Simulation summary

We ran RPBE on rescaled rev-vdW-DF2 geometries on O at a subsurface interstitial site of Si-terminated MnP-structured RhSi(011) (cell axes ordered b < a < c, 5.1 atoms/nm² of O (4 per cell), weakest-bound adatom at its most stable site no deeper than 2.15 Å, remaining adatoms on the surface) (remark: the same calculation in rev-vdW-DF2 missed its lab check on pure metals; reference state: metastable, as a structure with a displaced host atom lies lower) and found that its energy relative to adsorbed O is 1.35 eV.

When H-covered Au(100) at a coverage of 23.8 H atoms/nm², starting from the clean surface (simulation cell with a 1.34 nm² cross-section parallel to the surface) is calculated with RPBE//r²SCAN+rVV10 (remark: a rebuilt layer, which a real surface needn't reach; r2SCAN+rVV10 missed its lab check on level shifts), the work function is 4.78 eV and the shift in work function (ΔΦ) caused by the surface modification is -0.07 eV.

When site-exchange disorder in cobalt disilicide (CoSi2) (Fm-3m, no. 225) (order parameter η = 0.50 (η = 1 ordered, η = 0 random), parallel initial spins, ions fixed at their sites, isotropic average over directions) is calculated with PBEsol + Kubo-Greenwood (remark: not checked against measurements; the lattice partly rebuilt itself on relaxing; a cell changed shape, which a film might not allow; not fully relaxed), the spin-up residual resistivity (spin parallel to the initial moments) is 370 μΩ cm and the residual resistivity ρ_↓ of the spin channel antiparallel to the initial magnetic moments is 390 μΩ cm.

When an ordered monolayer of the thiol C8H18S (R-SH → RS* + ½ H2, R = octyl) on bare Nb(110) substrate (packing density 5.21 molecules/nm², 2 per supercell) is calculated with r²SCAN+rVV10 on rev-vdW-DF2 geometries (remark: this kind of calculation missed its lab check; such changes were mostly too negative), the work-function modification Δϕ due to the coating is -2.50 eV.

We ran HSE06 on r²SCAN+rVV10 geometries on wurtzite-type ZnO containing La at 12.5% of cation sites and charge-balancing cation vacancies at 6.25% of cation sites (stress-free, one Zn39La6O48 SQS, homogeneous ferroelectric reversal along the path through the layered-hexagonal nonpolar reference) (remark: not checked against measurements) and found that its energy barrier to polarisation reversal, ΔEb is 159.5 meV per formula unit.

When Sb substituting for Ga (SbGa) in luzonite Ga0.75Al0.25As (ordered phase of the alloy) is calculated with DD-RSH-CAM, the (2+/+) level relative to the valence band maximum is 0.88 eV, the (2+/+) level's depth below the conduction band minimum is 1.01 eV, the (+/0) level relative to the valence band maximum is 1.25 eV and the (+/0) level's depth below the conduction band minimum is 0.64 eV.

When an extra F atom in amorphous Ta75Si25 (mean over cells, most stable site half filled in equilibrium with ideal F2 gas) is calculated with r²SCAN (remark: not checked against measurements; a most stable site has a host atom moved to another place, and a lower one may have been missed; a learned potential made the glass), the decadic logarithm of the 25 °C gas pressure in bars is -75.0, the decadic logarithm of the 100 °C gas pressure in bars is -58.1 and the decadic logarithm of the 400 °C gas pressure in bars is -28.3.

When Cd migration by the vacancy mechanism in CaF2 (Fm-3m) (path: the lowest for long-range travel, on Ca's site, paired with a vacancy of Ca, charge -2) is calculated with r²SCAN (remark: a rival form or path lies close; not checked against measurements), the minimum eigenvalue of ΔPij = Pij(saddle) − ⟨Pij(ground state)⟩, averaged over orientations, P being the elastic dipole tensor (positive for expansion) is -2.1 eV, the intermediate principal component of the activation elastic dipole, saddle point minus orientation-averaged ground state (positive if it expands the crystal) is 7.2 eV and the maximum eigenvalue of the elastic dipole difference P_saddle − ⟨Pgs⟩, with ⟨ ⟩ the average over orientations (positive = expansive) is 12.5 eV.

We ran r²SCAN ΔSCF on r²SCAN+rVV10 geometries on a surface Hf atom (bonded to 5 O and F, and to N of the adsorbate; 3.3 Å below the adsorbate-free surface's top heavy atom) beside intact adsorbed Hf(NMe2)4 on amorphous HfO2 with 6.7 F atoms/nm² (adsorbate coverage of 0.84 per nm²) (remark: its lab check passed, but had no case like this; one small patch, and a learned potential made the glass; the surface is metastable, as it has a lower form; less sure for a transition metal in a compound) and found that its Hf 4f7/2 CLS relative to the substrate component is 0.41 eV, its initial-state term of ΔEB(Hf 4f7/2) relative to the substrate line is 0.44 eV and its Hf 4f7/2 core-level shift from the substrate line (final-state part only) is -0.03 eV.

We ran HSE on Ni on Y's site in cubic Y2O3 (Ia-3) (on the Y site with 6 O neighbours at a mean 2.28 Å, net spin 2 μB at charge -1 and 1 μB at charge -2, in a metastable form at charge -2) and found that its generalised configuration coordinate offset ΔQ between the -1 and -2 charge states is 8.23 amu^½ Å and its maximum ionic displacement between the -1 and -2 charge states is 0.97 Å.

When a Zn atom (bonded to 4 O; 3.53 Å from the defect) at an O vacancy (charge 0; the missing O was bonded to 1 Ga and 3 Zn; nearest metals Ga at 1.5 Å, Zn at 1.6 Å, Zn at 2.7 Å, Zn at 2.8 Å and Zn at 3.1 Å) in amorphous gallium zinc oxide with an atomic Ga:Zn ratio of 1:5 is calculated with LAK on r²SCAN geometries (remark: such values missed their lab check; a learned potential made the glass), the zinc-67 quadrupolar coupling C_Q is 21.4 MHz.

When the reaction AlH(Cp)* → AlH* + (Cp)* on Al/Cu-terminated η2-CuAl(001) (axes b < c < a) is calculated with rev-vdW-DF2 (remark: this method puts whole depositions too far uphill), the reaction energy with each species adsorbed separately is -0.33 eV.